First-principles data

## shorted Hf0.5Zr0.5O2 FeCAP (Pca21 phase, (001) orientation) with RuAl(110) on both sides, 8 cation planes thick, ordered alloy, CsCl-type RuAl strained to fit the film, abrupt single-domain model, polarization counted from cubic fluorite, with 1 O added for each outermost cation at its top interface, polarized away from the top interface
r2SCAN+rVV10 results
remark: not checked against measurements; an electrode reconstructed
out-of-plane polarization in the film's middle as a share of the bulk's: 100 %

## wurtzite AlN(0001) capacitor with short-circuited Pt(111) electrodes, 8 cation planes thick, fcc Pt strained to fit the film, abrupt single-domain model, with 2/3 N added for each outermost cation at its top interface, polarized away from the top interface
r2SCAN+rVV10 results
remark: not checked against measurements; an electrode reconstructed
out-of-plane polarization in the film's middle as a share of the bulk's: 99 %

## a shorted capacitor of wurtzite Al0.86B0.14N (0001) between Si-ended CoSi2(111) electrodes, 8 cation planes thick, ordered alloy with zigzag chains of the rarer cation, fluorite-type CoSi2 strained to fit the film, abrupt single-domain model
r2SCAN+rVV10 results
remark: not checked against measurements; the electrode is strained by up to 7.1%; an electrode reconstructed
out-of-plane polarization in the film's middle as a share of the bulk's: 101 %

## shorted thin-film capacitor of wurtzite-structured GaN(0001) with N-terminated VN(111) as top and bottom electrodes, 8 cation layers, mismatch taken up by straining the rock-salt VN, abrupt interfaces, no domain walls
r2SCAN+rVV10 results
remark: not checked against measurements; an electrode reconstructed
out-of-plane polarization in the film's middle as a share of the bulk's: 100 %

## a shorted capacitor of polar (Pca21) HfO2 (001) between W(110) electrodes, 8 cation planes thick, bcc W strained to fit the film, abrupt single-domain model, polarization counted from cubic fluorite, with 1/2 H added for each outermost cation at its top interface, polarized toward the top interface
r2SCAN+rVV10 results
remark: not checked against measurements
out-of-plane polarization in the film's middle as a share of the bulk's: 104 %

## shorted thin-film capacitor of wurtzite-structured Al0.86B0.14N(0001) with Nb-terminated NbN(111) as top and bottom electrodes, rock-salt NbN contacts strained to fit a film 8 cation layers thick, ordered alloy with the less common cation in zigzag chains, single polarization domain
r2SCAN+rVV10 results
remark: not checked against measurements; an electrode reconstructed; an interface reacted
out-of-plane polarization in the film's middle as a share of the bulk's: 101 %